Simulation summary

an O vacancy with added H near the interface of SiO2 on the polar faces of 4H-SiC, 2.6 Å into the amorphous SiO2 from interface 1, the Si face, (0001), of 4H-SiC against SiO2 by hybrid DFT (HSE06) (remark: one site in one model; the passivant doesn't stay bonded at the defect; not checked against measurements) → passivation reaction energy referenced to H2 molecules, with the Fermi level at midgap of 4H-SiC (negative = exothermic) 0.03 eV
W on Ga's site with added H near the interface of amorphous Al2O3 on amorphous InGa3Zn2O8, 6.4 Å into the amorphous InGa3Zn2O8 from interface 1 by DFT (r2SCAN) (remark: one site in one model; includes a wider rearrangement of the stack; an unsure charge correction; not checked against measurements) → ΔE of the passivation reaction with H2 molecules as reference, E_F = midgap of a-InGa3Zn2O8 (ΔE < 0 exothermic) -1.81 eV
Si vacancy with added 3 H near the interface of Si4O5N2 on Si(001), 3.4 angstroms inside the silicon from interface 1 by HISS (remark: one site in one model; a nearby site is lower; a lower state of another sort isn't counted; a broken-symmetry spin state; not checked against measurements) → E(products) − E(reactants) for passivation by atom exchange with molecular H2, with ε_F at silicon midgap -3.13 eV
O vacancy decorated with 2 H atoms in the interfacial region of SiO2 on the polar faces of GaN, SiO2/GaN interface #2 (N-polar, (000-1)), 1.4 Å on the amorphous SiO2 side by DFT (r2SCAN) (remark: one site in one model; includes a wider rearrangement of the stack; not checked against measurements) → energy of reaction for passivation, with the atomic chemical potential fixed by H2 molecules and E_F at the centre of the GaN band gap (negative if energy is released) 0.07 eV
a Si vacancy with added 4 H near the interface of Si3N4 on Si(001), 3.8 Å into the Si from interface 1 by DFT (r2SCAN) (remark: one site in one model; the defect moves or rebonds away from this site; includes a wider rearrangement of the stack; its rebonding leaves an atom further out short of a bond; not checked against measurements) → E(products) − E(reactants) for passivation by atom exchange with molecular H2, with ε_F at silicon midgap -2.79 eV
V_O + H near the interface of a-HfO2 on a-SiO2, 5.5 Å into the a-SiO2 from interface 1 by DFT (r2SCAN) (remark: one site in one model; not checked against measurements) → ΔE of the passivation reaction with H2 molecules as reference, E_F = midgap of a-HfO2 (ΔE < 0 exothermic) 0.58 eV
V_O + H near the interface of a-Hf0.5Zr0.5O2 on a-SiO2, 0.3 Å into the a-Hf0.5Zr0.5O2 from interface 1 by hybrid DFT (HSE06) (remark: one site in one model; a lower structure may be missing; not checked against measurements) → ΔE of the passivation reaction with H2 molecules as reference, E_F = midgap of a-Hf0.5Zr0.5O2 (ΔE < 0 exothermic) -0.33 eV
Si vacancy with added 3 H near the interface of pseudomorphic Si0.5Ge0.5 on Si(001), 3.4 angstroms inside the silicon from interface 1 by DFT (r2SCAN) (remark: one site in one model; not checked against measurements) → energy of reaction for passivation, with the atomic chemical potential fixed by H2 molecules and E_F at the centre of the Si0.5Ge0.5 band gap (negative if energy is released) -1.89 eV
O vacancy plus H close to the interface between orthorhombic-phase Hf0.5Zr0.5O2(100) and amorphous Al2O3, 0.0 Å into the a-Al2O3 from interface 1 by DFT (r2SCAN) (remark: one site in one model; a lower structure may be missing; the passivant doesn't stay bonded at the defect; its depth differs with its charge; not checked against measurements) → passivation reaction energy with H2 molecules as atom reservoir (exothermic if negative), Fermi level at midgap of orthorhombic Hf0.5Zr0.5O2 -0.53 eV
O-centered Al₂O dangling bond near the monolayer WSe2–amorphous Al2O3 interface after H addition, 1.3 Å into the a-Al2O3 from interface 1 by HSE06+D3(BJ) (remark: one site in one model; a lower structure may be missing; not checked against measurements) → reaction energy for passivation exchanging atoms with gas-phase H2, Fermi level at mid-gap of monolayer WSe2, exothermic negative -1.01 eV
H at an O vacancy near the interface of a Hf0.5Zr0.5O2/SiO2 stack on Si(001), 0.1 Å into the amorphous SiO2 from interface 2, the first interface of SiO2 with Hf0.5Zr0.5O2 by hybrid DFT (HSE06) (remark: one site in one model; not checked against measurements) → E(products) − E(reactants) for passivation by atom exchange with molecular H2, with ε_F at silicon midgap -0.91 eV
V_O + H near the interface of a-Al2O3 on a-InGaZnO4, 0.4 Å into the a-Al2O3 from interface 2 by hybrid DFT (HSE06) (remark: one site in one model; the defect moves or rebonds away from this site; an unsure charge correction; a lower structure may be missing; the passivant doesn't stay bonded at the defect; its depth differs with its charge; not checked against measurements) → ΔE of the passivation reaction with H2 molecules as reference, E_F = midgap of a-InGaZnO4 (ΔE < 0 exothermic) -1.94 eV
V_Si + 3H complex near the amorphous SiO2/amorphous InGaZnO4 interface, 1.8 Å into the a-SiO2 from interface 1 by HISS (remark: one site in one model; includes a wider rearrangement of the stack; not checked against measurements) → ΔE of the passivation reaction with H2 molecules as reference, E_F = midgap of a-InGaZnO4 (ΔE < 0 exothermic) -6.50 eV
C dangling bond (backed by three C) with added H near the interface of SiO2 on diamond(111), 0.9 Å into the diamond from interface 2 by DFT (r2SCAN) (remark: one site in one model; a lower structure may be missing; not checked against measurements) → passivation reaction energy (negative if exothermic) exchanging atoms with H2 molecules (Fermi level at mid-gap of diamond) -2.12 eV
N on Si's site with added H near the interface of nitrided SiO2 on Si(001), 4.2 Å into the Si from interface 1 by HISS (remark: one site in one model; not checked against measurements) → E(products) − E(reactants) for passivation by atom exchange with molecular H2, with ε_F at silicon midgap -0.99 eV
C_Si–H complex near the Si(001)/HfO2 interface, 3.2 Å deep in Si, interface 1, top HfO2/Si(001) interface by hybrid DFT (HSE06) (remark: one site in one model; the passivant doesn't stay bonded at the defect; its depth differs with its charge; not checked against measurements) → E(products) − E(reactants) for passivation by atom exchange with molecular H2, with ε_F at silicon midgap -0.58 eV
H-decorated V_N near the interface between Si3N4 and the polar GaN surfaces, d = 3.9 Å into GaN, interface 1: Ga-polar GaN(0001)/Si3N4 by hybrid DFT (HSE06) (remark: one site in one model; the passivant doesn't stay bonded at the defect; not checked against measurements) → energy of reaction for passivation, with the atomic chemical potential fixed by H2 molecules and E_F at the centre of the GaN band gap (negative if energy is released) 0.13 eV
substitutional C on an O site with added H near the amorphous HfO2/amorphous InGaZnO4 interface, 6.7 Å into the a-InGaZnO4 from interface 1 by hybrid DFT (HSE06) (remark: one site in one model; includes a wider rearrangement of the stack; an unsure charge correction; the passivant doesn't stay bonded at the defect; a nearby site is lower; a lower state of another sort isn't counted; not checked against measurements) → ΔE of the passivation reaction with H2 molecules as reference, E_F = midgap of a-InGaZnO4 (ΔE < 0 exothermic) -0.79 eV
interfacial N dangling bond backed by three Ga, with H added, in HfO2/GaN(0001), d = 1.2 Å into GaN, interface 2: N-polar GaN(000-1)/HfO2 by DFT (r2SCAN) (remark: one site in one model; a lower structure may be missing; not checked against measurements) → energy of reaction for passivation, with the atomic chemical potential fixed by H2 molecules and E_F at the centre of the GaN band gap (negative if energy is released) -1.30 eV
O on N's site with added H near the interface of Al2SiO5 on GaN(0001), d = 4.1 Å into GaN, interface 1: Ga-polar GaN(0001)/Al2SiO5 by HISS (remark: one site in one model; its depth differs with its charge; not checked against measurements) → energy of reaction for passivation, with the atomic chemical potential fixed by H2 molecules and E_F at the centre of the GaN band gap (negative if energy is released) 0.60 eV